Computed values

[r2SCAN+rVV10] magnesium platinum palladium boride Mg2Pt4Pd2B in I4/mmm, No. 139, (101) facet, 9.3 Å thick: vacuum work function = 5.08 eV
[r2SCAN+D3(BJ)] Bi4SSe5 in Cm, No. 8: formation energy from the elements = -0.44 eV/atom
[PBEsol] 9R-barium ruthenium trioxide in R-3m, No. 166, H_{O} defect (site 1 of 2), 1/18 substitution: lattice parameter a = 5.693 angstrom, lattice parameter c = 21.39 angstrom, average bond length at the dopant site (2 nearest neighbors) = 1.829 angstrom, relative variation of the volume per atom = -0.929 %
[PBEsol] TiTaMn in I4mm, (100) surface, 10.6 Å film: vacuum work function = 3.86 eV